DFT results

## gas-phase ion-pair formation e⁻ + GeF4(NMe3) → GeF4⁻ + NMe3⁺ + e⁻
ωB97M-V//ωB97X-D3(BJ) results
remark: not checked against measurements
thermochemical threshold energy at 0 K: 7.22 eV

## gas-phase DEA reaction GaCl₂Br + e⁻ → GaClBr + Cl⁻
CCSD(T)//ωB97X-D3(BJ) results
remark: not checked against measurements
thermochemical threshold energy at 0 K: 0.60 eV

## gas-phase EI fragmentation pathway CClI + e⁻ → CCl + I⁺ + 2e⁻
ωB97M-V//ωB97X-D3(BJ) results
thermochemical threshold energy at 0 K: 12.15 eV

## gas-phase ion-pair formation e⁻ + VCl3(NHMe) → VCl2(NHMe)⁺ + Cl⁻ + e⁻
B2GP-PLYP-D3(BJ)//ωB97X-D3(BJ) results
remark: not checked against measurements; the double hybrid and the other functionals disagree; spin-contaminated
thermochemical threshold energy at 0 K: 7.37 eV